Calculated properties

formula	space group	case	observed	method	remark	result
willemite-II silicon nitride	-	C on the N site (C<sub>N</sub>), on 1 of 16 sublattice sites	undoped Si3N4 (amorphous): band gap = 5.0 eV (298 K)	DFT-LDA	-	theoretical widest gap near the Fermi level 2.438 eV; theoretical gap between filled and empty levels 0.658 eV
ordered HgSe<sub>0.4</sub>Te<sub>0.6</sub>	Imm2	-	-	Stillinger-Weber (force field)	without LO-TO splitting	top optical phonon 205 cm-1
AlInO<sub>3</sub>	R3c	(11-20) slab, film 10.4 angstroms in thickness	-	hybrid DFT (HSE06)	-	theoretical band gap 3.21 eV
Sr2HfSnO6	I4/m	-	-	DFT (PBE)	-	lattice constant a 5.772 Å; lattice constant c 8.311 Å; density 6.818 g/cm³; mean distance to the nearest neighbour 2.188 Å; shortest distance between two atoms 2.073 Å
Co<sub>12</sub>FeIr	R-3	-	-	SevenNet-l3i5 (machine-learned potential)	-	shear modulus (Hill average) 80.21 GPa; Young's modulus (Hill average) 202.0 GPa; elastic constant C11 301.1 GPa; elastic constant C12 83.92 GPa; elastic constant C13 38.67 GPa; elastic constant C33 331.8 GPa
GeSiN2	I-42d	-	-	DFT-LDA	-	density of states within about 0.4 eV of the Fermi level 0.108 states/eV per atom
SSeW	R3m	2D slab, number of layers: 3	-	PBE+D3(BJ)	-	cleavage energy 0.65 J/m2
IrNiGeSi	Pmc21	(010) surface, 17.8 Å film	-	DFT (r2SCAN)	-	work function 4.81 eV
ordered Bi<sub>2</sub>S<sub>1.5</sub>Te<sub>1.5</sub>	C2/m	2D slab, 1 monolayer	-	DFT-LDA	doubtful: it includes the strain energy of another functional's geometry	energy of formation -0.25 eV/atom
CN<sub>2</sub>Nb<sub>2</sub>V	Amm2	-	-	DFT (r2SCAN)	-	lattice constant a 2.805 Å; lattice constant b 2.920 Å; lattice constant c 15.11 Å; density 7.427 g/cm³; mean distance to the nearest neighbour 2.180 Å; mean distance from V to its 6 nearest neighbours 2.158 Å
ordered Ta<sub>0.5</sub>Nb<sub>0.5</sub>W<sub>6</sub>	Cmmm	-	-	GFN1-xTB (tight binding)	-	shear modulus (Hill average) 136.6 GPa; Young's modulus (Hill average) 353.6 GPa; highest zone-centre vibration of the computed cell 287.8 cm⁻¹; energy of mixing from NbW6 and TaW6 in the Fmmm structure -44.70 meV/atom; Poisson's ratio (Hill average) 0.294; longitudinal speed of sound in a polycrystal 5.189 km/s
NbO<sub>5</sub>V	Cm	(010) slab, film 3.7 angstroms in thickness	-	DFT (PBE)	doubtful: it includes the strain energy of another functional's geometry	surface energy 0.41 J/m2